Simulation summary

Crystal, Space group, Case, Method, Remark, Result
low-density amorphous InGaZnO4 (4.75 g/cm³), -, "In atom (bonded to 4 O; to 5 O without the defect; 3.37 Å from the defect) at an O vacancy holding two H (charge +2; as one H on metal and a hydroxyl; the missing O was bonded to 2 In and 1 Zn; nearest metals In at 2.0 Å, Zn at 2.5 Å, Zn at 2.8 Å, Zn at 3.7 Å and Ga at 4.0 Å)", DFT-r2SCAN, "not checked against measurements; a learned potential made the glass; includes a lasting rearrangement of the glass; without the cell's charged background, about 0.2 eV higher per unit of positive charge; with the core hole its sign may differ", initial-state In 1s binding-energy shift (relative to its element's mean in the defect-free film) 0.48 eV; initial-state In 1s binding-energy shift (relative to the same atom without the defect) 0.39 eV
neutral aqueous hydrolysis of Si(OH)3–OSi(OH)3 (a cluster mimicking SiO2) at the Si–O bond, -, "no further explicit waters, etchant at 1 mol/L, associative path", DLPNO-CCSD(T)/CBS//B3LYP-D4 plus ωB97M-V/SMD solvation, this method missed its lab check; the change with temperature is unreliable, "log10 of the Eyring rate per bond in s⁻¹ (80 °C, in pure water) -9.3; log10 of the Eyring rate per bond in s⁻¹ (160 °C, in pure water) -6.2"
gaseous Mg(NEtMe)(OH)⁻, -, "doublet, anion of: (ethylmethylamido)(hydroxo)magnesium", ωB97X-D3(BJ), -, Hirshfeld charge on the Mg atom 0.05 e; Hirshfeld charge on the ethylmethylamido ligand -0.58 e; Hirshfeld charge on the hydroxo ligand -0.47 e; Hirshfeld spin population on the Mg atom 0.83; Hirshfeld spin population on the ethylmethylamido ligand 0.10; Hirshfeld spin population on the hydroxo ligand 0.06
gaseous GaCl3(NCMe)⁺, -, "doublet, cation of: (acetonitrile)trichlorogallium", ωB97X-D3(BJ), -, highest Hirshfeld spin population on one Cl atom 0.50; Hirshfeld spin population on the acetonitrile ligand 0.00
bare Cu(111) surface, -, "reaction HfCp(NMe2)3 → Hf(C5H5)(NMe2)2* + NMe2* (HfCp(NMe2)3 = (cyclopentadienyl)tris(dimethylamido)hafnium) at a full inhibitor layer of methanethiol (bound by MeSH → CH3S* + ½ H2; 6.1 per nm²), less one molecule per cell,, lateral cell area 1.48 nm², under 10 Pa of gas", transition-state theory on optB88-vdW//r2SCAN+rVV10, "not checked against measurements; an unconfirmed saddle; the inhibitors move aside, over an unknown barrier; the product can fall back, so it assumes a further step that takes 1 s; with estimated vibrations", "log10 of the net rate per site in s⁻¹, ignoring competing reactions (150 °C) -17.5; log10 of the net rate per site in s⁻¹, ignoring competing reactions (250 °C) -17.5; log10 of the net rate per site in s⁻¹, ignoring competing reactions (350 °C) -17.4"
CH3N(CH2)CH3 on the Al-terminated (110) surface of Al3Ti, -, -, optB88-vdW//rev-vdW-DF2, the same calculation in rev-vdW-DF2 missed its lab check, "formation energy (against CH4(g), NH3(g) and H2(g)) 1.93 eV"
Br atom loss from gaseous MoCl4Br to form MoCl4, -, -, PBE0-D3(BJ)//ωB97X-D3(BJ), not checked against measurements, bond dissociation energy at 0 K 1.29 eV
monoclinic ZrO2, -, "Zr-site Ru (RuZr), μ_tot(q = +1) = 3 μB, μ_tot(q = 0) = 2 μB", DFT-r2SCAN, such values missed their lab check, emission width at 0 K (electron capture at charge +1) 0.50 eV
isolated Ru adatom on single-layer MoS2, -, -, HSE06//r2SCAN+rVV10, the same calculation in r2SCAN+rVV10 missed its lab check on barriers, hopping diffusion barrier in the easiest direction 0.858 eV
fragmentation pathway [PH2]⁺ → PH + [H]⁺ (gas phase), -, -, ωB97M-V//ωB97X-D3(BJ), not checked against measurements, dissociation energy at 0 K 7.07 eV
second transition state in the aqueous cleavage of the Si-N bond of Si(OH)3-N(SiH3)2 (a cluster model of silicon nitride) by F⁻ with NH4⁺, -, "3 further explicit waters, etchant at 1 mol/L, its parts already together, associative path; at this point: H transfer", ωB97M-V/SMD//B3LYP-D4, -, Si-N Wiberg bond order (bond to the leaving group) 0.46; intrinsic atomic orbital charge on the central Si 1.87 e; intrinsic atomic orbital charge on the leaving N -1.21 e
molybdenum silicide MoSi2, I4/mmm, "C11b-type, uniaxial deformation normal to the (100) plane, zero transverse strain", RPBE, not checked against measurements; in r2SCAN an instability sets in before the peak, ideal strength in uniaxial strain (first peak of the true stress) 39.1 GPa; engineering tensile strain at the peak stress 21 %